Simulation summary

(11-20) HfZrCTe surface (space group P-3m1), 8.7 Å slab
functional: rev-vdW-DF2
remark: doubtful: it includes the strain energy of another functional's geometry
specific surface energy: 1.8 J/m2

CdO (cadmium oxide) (space group Fm-3m), (001) surface plane, 21.2 Å slab
functional: GGA-PBEsol
specific surface energy: 0.7 J/m2
measured: CdO (Fm-3m): mean surface energy 0.5 J/m² (rough surface enthalpy from heat of dissolution of powder, heat of solution calorimetry)

(11-20) HfTiNi2 surface (space group R-3m), 4.1 Å slab
functional: r²SCAN
specific surface energy: 2.0 J/m2

Na5InS4 (space group P21/m), (100) surface, 13.4 Å film
functional: r²SCAN
specific surface energy: 0.4 J/m2

(100) BaFeCoP2 surface (space group I-4m2), 7.4 Å slab
functional: r²SCAN
remark: doubtful
specific surface energy: 1.2 J/m2

(010) ScInN2 surface (space group Pmc21), 6.1 Å slab
functional: HSE
specific surface energy: 1.3 J/m2

(10-10) Zn3S2Te surface (space group P63mc), 6.8 Å slab
functional: HSE
specific surface energy: 0.5 J/m2

(001) FePt2 surface (space group I4/mmm), 17.0 Å slab
functional: HSE
remark: doubtful: it includes the strain energy of another functional's geometry
specific surface energy: 1.4 J/m2

(100) Al2PAs surface (space group Pmn21), 7.9 Å slab
functional: GGA-PBEsol
specific surface energy: 0.8 J/m2

(101) Tl2SeBr6 surface (space group I4/m), 5.9 Å slab
functional: HSE
specific surface energy: 0.0 J/m2

(010) La2IrPd surface (space group Amm2), 3.9 Å slab
functional: r²SCAN
specific surface energy: 1.0 J/m2

(101) AuCuIn4 surface (space group P4/mmm), 11.1 Å slab
functional: r²SCAN
specific surface energy: 0.7 J/m2

Fe4B3 (space group C2/c), (001) surface, 11.1 Å film
functional: GGA-PBEsol
specific surface energy: 3.8 J/m2

(100) Ag3PSe4 surface (space group Pmn21), 3.9 Å slab
functional: MACE-MPA-0 (machine-learned potential)
specific surface energy: 0.3 J/m2

(100) Fr2AgAuCl6 surface (space group I4/mmm), 10.9 Å slab
functional: r²SCAN
specific surface energy: 0.2 J/m2

L12 Fe3Ga (space group Pm-3m), (311) surface, 5.4 Å film
functional: r²SCAN
specific surface energy: 2.3 J/m2